Calculated properties

1. cubic Cr1 Ir1 Ti1 Zn1 (F$\bar{4}$3m, No. 216): PET-OMat-S (machine-learned potential) polycrystalline P-wave velocity 5.326 km s⁻¹, transverse sound velocity v$_{t}$ of the polycrystalline aggregate 2.862 km s⁻¹, elastic-constant Debye temperature T$_{D}$ 391.5 K
2. cubic Mo7 W1 (Fm$\bar{3}$m, No. 225): r2SCAN (remark: doubtful: the cell is unstable against strain in DFT) elastic constant C$_{11}$ 80.11 GPa, elastic constant C$_{12}$ 346.2 GPa, elastic constant C$_{44}$ -49.93 GPa
3. cubic In1 Mg1 Ni1 Pt1 (F$\bar{4}$3m, No. 216), -1% uniaxial strain along [111]: HSE06 near-Fermi-level density of states (DOS, window half-width ≈ 0.2 eV) 0.363 states/eV per atom, mean carrier speed at the Fermi energy 9.505 10⁵ m/s
4. monoclinic Ga2 In2 O8 Sn1 (C2/m, No. 12): PBEsol formation energy from the elements -1.7 eV/atom
5. tetragonal Ag2 Co1 O2 Se2 Sr2 (I4/mmm, No. 139): HSE06 (remark: doubtful: it includes the strain energy of another functional's geometry) formation energy from the elements -1.5 eV/atom
6. rhombohedral Cr2 Mn1 Se6 Ti1 (R3, No. 146): MS0 (remark: doubtful: it includes the strain energy of another functional's geometry) formation energy from the elements -0.8 eV/atom
7. tetragonal Fe1 Sc2 Si2 (P4/mbm, No. 127): PET-OMat-S (machine-learned potential) formation energy from the elements -0.7 eV/atom
8. orthorhombic Al4 La1 Os1 (Pmma, No. 51), -1.2% biaxial strain in the (010) plane: MACE-MPA-0 (machine-learned potential) mean atomic volume 19 Å3/atom
9. cubic Co4 Pt1 Ti1 (F$\bar{4}$3m, No. 216): PBEsol bulk modulus K 229 GPa
10. orthorhombic Fe1 Sn2 (Fddd, No. 70): PBEsol near-Fermi-level density of states (DOS, window half-width ≈ 0.4 eV) 0.741 states/eV per atom, spin polarization near the Fermi level -26.13 %, highest spin magnetic moment among all atomic sites 1.737 μ_B [experimental value: Fe1 Sn2 (C16 (CuAl2 type), I4/mcm): ordered moment = 1.64 μB (for Fe, 5 K)]
11. monoclinic Au4 Hf1 Zn1 (C2/m, No. 12): r2SCAN computed energy gap 0.0 eV
12. tetragonal Au2 Ba2 Cd1 Mg4 Zn1 (P4mm, No. 99): PBEsol mean atomic volume 26 Å3/atom